## bare WC(0001), W-terminated, reaction RuCp2 → C10H9Ru* + H* (by C-H scission; RuCp2 = bis(cyclopentadienyl)ruthenium), 0.88 nm² cell, gas at 10 Pa
transition-state theory on r2SCAN+rVV10 results
remark: this method missed its lab check on sticking probabilities; a lower, reacted state exists; the adsorbed molecule has a nearly broken bond; the saddle may be that of another motion
log10(net TOF / s⁻¹) at 150 °C, without competing reactions: 4.2
log10(net TOF / s⁻¹) at 250 °C, without competing reactions: 4.2
log10(net TOF / s⁻¹) at 350 °C, without competing reactions: 4.1
log10(net TOF / s⁻¹) at 450 °C, without competing reactions: 4.1

## a-SiO2 (4.1 OH/nm²), reaction O-H* + AlHMe2 → O-AlHMe* + CH4 (AlHMe2 = hydridodimethylaluminium) at a full inhibitor layer of (dimethylamino)trimethylsilane (bound by SiMe3(NMe2) + H* → SiC3H9* + C2H7N; 2.8 per nm²), less one molecule per cell,, 1.45 nm² cell, gas at 10 Pa
transition-state theory on rev-vdW-DF2//r2SCAN+rVV10 results
remark: not checked against measurements; one patch of a glass that a learned potential made; the slab has a lower form; with estimated vibrations
log10(net TOF / s⁻¹) at 150 °C, without competing reactions: 0.3
log10(net TOF / s⁻¹) at 250 °C, without competing reactions: -0.1
log10(net TOF / s⁻¹) at 350 °C, without competing reactions: -0.3

## Ru (0001), bare, reaction HfCl4 → HfCl4* (between the inhibitors) at a full inhibitor layer of butyltrihydroxysilane (bound by Si(nBu)(OH)3 → SiC4H11O3* + ½ H2; 5.1 per nm²), less one molecule per cell,, 1.57 nm² cell, gas at 10 Pa
transition-state theory on r2SCAN+rVV10 results
remark: not checked against measurements; from a constrained structure, not a true saddle; the reference layer relaxed to a lower form; the top may be a constrained point on the way into the layer; with estimated vibrations
log10(net TOF / s⁻¹) at 150 °C, without competing reactions: -2.5
log10(net TOF / s⁻¹) at 250 °C, without competing reactions: -2.1
log10(net TOF / s⁻¹) at 350 °C, without competing reactions: -1.8

## clean TiC (100) facet, reaction HfCp(NMe2)3 → C11H22HfN3* + H* (by C-H scission; HfCp(NMe2)3 = (cyclopentadienyl)tris(dimethylamido)hafnium), 1.21 nm² cell, gas at 10 Pa
transition-state theory on optB88-vdW//r2SCAN+rVV10 results
remark: r2SCAN+rVV10 missed its lab check on sticking probabilities; the product can fall back, so it assumes a further step that takes 1 s; with estimated vibrations
log10(net TOF / s⁻¹) at 150 °C, without competing reactions: -7.4
log10(net TOF / s⁻¹) at 250 °C, without competing reactions: -9.8
log10(net TOF / s⁻¹) at 350 °C, without competing reactions: -11.4
log10(net TOF / s⁻¹) at 450 °C, without competing reactions: -12.5

## bare TiN(100), reaction Ru(tmm)(CO)3 → Ru(tmm)(CO)2* + CO* (Ru(tmm)(CO)3 = tricarbonyl(trimethylenemethane)ruthenium) at a full inhibitor layer of phenol (bound by phenol → C6H5O* + ½ H2; 5.6 per nm²), less one molecule per cell,, 1.78 nm² cell, gas at 10 Pa
transition-state theory on r2SCAN+rVV10 results
remark: not checked against measurements; from a constrained structure, not a true saddle; the final products' energy is unknown; with estimated vibrations
log10(net TOF / s⁻¹) at 150 °C, without competing reactions: -44.7
log10(net TOF / s⁻¹) at 250 °C, without competing reactions: -36.6
log10(net TOF / s⁻¹) at 350 °C, without competing reactions: -31.1

## a-Al2O3 (7.2 OH/nm²), reaction [C8H17O3P]H* + MoO2Cl2 → [C8H17O3P]MoO2Cl* + HCl at a full inhibitor layer of octylphosphonic acid (bound by OctPO3H2 → OctPO3H2*; 4.5 per nm²), 1.11 nm² cell, gas at 10 Pa
transition-state theory on optB88-vdW//r2SCAN+rVV10 results
remark: not checked against measurements; a chelated product may be lower; from a constrained structure, not a true saddle; one patch of a glass that a learned potential made; the constraint may raise the top; the products lie above the transition state; the reference layer relaxed to a lower form; the slab has a lower form; with estimated vibrations
log10(net TOF / s⁻¹) at 250 °C, without competing reactions: -10.9
log10(net TOF / s⁻¹) at 400 °C, without competing reactions: -8.5
log10(net TOF / s⁻¹) at 550 °C, without competing reactions: -6.9

## a-HfO2 (6.7 OH/nm²), reaction O-[C3H9Si]* + GaCl3 → O-GaCl2* + [C3H9Si]Cl at a full inhibitor layer of (dimethylamino)trimethylsilane (bound by SiMe3(NMe2) + H* → SiC3H9* + C2H7N; 2.5 per nm²), 1.19 nm² cell, gas at 10 Pa
transition-state theory on HSE06-D3(BJ)//r2SCAN+rVV10 results
remark: not checked against measurements; one patch of a glass that a learned potential made; with estimated vibrations
log10(net TOF / s⁻¹) at 150 °C, without competing reactions: -11.6
log10(net TOF / s⁻¹) at 250 °C, without competing reactions: -6.9
log10(net TOF / s⁻¹) at 350 °C, without competing reactions: -3.7

## Mo (110), bare, reaction Ta(NtBu)(NMe2)3 → C10H26N4Ta* + H* (by C-H scission; Ta(NtBu)(NMe2)3 = (tert-butylimido)tris(dimethylamido)tantalum) at a full inhibitor layer of butanethiol (bound by BuSH → C4H9S* + ½ H2; 5.9 per nm²), less one molecule per cell,, 1.54 nm² cell, gas at 10 Pa
transition-state theory on rev-vdW-DF2//r2SCAN+rVV10 results
remark: not checked against measurements; from a constrained structure, not a true saddle; its electronic state is in doubt; the final products' energy is unknown; with estimated vibrations
log10(net TOF / s⁻¹) at 150 °C, without competing reactions: -42.8
log10(net TOF / s⁻¹) at 250 °C, without competing reactions: -35.9
log10(net TOF / s⁻¹) at 350 °C, without competing reactions: -31.1